First-principles data

r²SCAN predicts that Ca<sub>2</sub>Pd (I4/mmm) has a r2SCAN resistivity of a square wire of width 8 nm at 300 K of 21.2 μΩ-cm.
anisotropic Eliashberg theory in PBEsol, with spin-orbit coupling predicts that LuAgPb (F-43m) has a Tc within anisotropic Migdal-Eliashberg theory (SOC included) of 0.0 K.
r²SCAN predicts that KLaBi<sub>2</sub>O<sub>6</sub> (R3) (remark: without LO-TO splitting) has a top zone-centre optical mode of 532 1/cm.
a symmetry test for piezoelectricity predicts that NaLiS (P6<sub>3</sub>/mmc) has a maximum piezoelectric energy-harvesting FOM (e<sub>31</sub>,f)²/(ε_0ε_r) of 0.0 GPa, a hydrostatic piezoelectric strain constant of 0.0 pC/N, a largest shear piezoelectric strain constant of 0.0 pC/N and a maximum thickness-shear electromechanical coupling coefficient k² of 0.0 %.